Simulation summary

At the LDA level, YZr2Ni3Al3 (Ima2) (remark: doubtful: it includes the strain energy of another functional's geometry) shows a relative energy E_rel (reference: Amm2 ordering) of -14.68 meV per atom.
At the r2SCAN level, In2Ga2P3Sb (Amm2, orthorhombic) (ordered variant in Pm) (remark: doubtful: it includes the strain energy of another functional's geometry) shows a relative energy E_rel (reference: Amm2 ordering) of 4.020 meV per atom.
At the LDA level, Hf3ZrO8 (C2/c) (remark: doubtful: it includes the strain energy of another functional's geometry) shows a relative energy E_rel (reference: Amm2 ordering) of 0.043 meV per atom.
At the RPBE+D3 level, Al4P3As (Pmm2, orthorhombic) (remark: doubtful: it includes the strain energy of another functional's geometry) shows a relative energy E_rel (reference: Amm2 ordering) of -0.829 meV per atom.
At the PBE level, KLaTi2O6 (Fm-3m, cubic) (remark: doubtful: the cells may differ in a second way, such as a distortion that only some of them made, so their differences needn't come from the stated change) shows a relative energy E_rel (reference: Amm2 ordering) of 56.20 meV per atom.
At the WC level, Zr3TiN2 (Imma, orthorhombic) (ordered variant in Ima2) (remark: doubtful: it includes the strain energy of another functional's geometry) shows a relative energy E_rel (reference: Amm2 ordering) of 6.727 meV per atom.
According to PBEsol, HfZr3O8 (C2/c, monoclinic) (remark: doubtful: it includes the strain energy of another functional's geometry) has a relative energy E_rel (reference: Amm2 ordering) of 0.043 meV per atom.
According to rSCAN, TaNbB2 (Cc, monoclinic) (remark: doubtful: it includes the strain energy of another functional's geometry) has a relative energy E_rel (reference: Amm2 ordering) of 0.355 meV per atom.